{"compound": "clean (0001)-oriented α-Al₂O₃ surface", "system": "I atom (in I3Si; bonded to Si) of reacted SiI4 (split into I3Si (on Al and O) and I (on Al)), surface coverage 0.73 nm⁻²", "method": "PBEsol ΔSCF on r2SCAN+rVV10 geometries", "remark": "its lab check passed, but had no case like this; other products may be lower", "core-level I 3d5/2 binding energy (from the vacuum level of the adsorbate-free surface, calibrated to one measured line) [eV]": 625.75}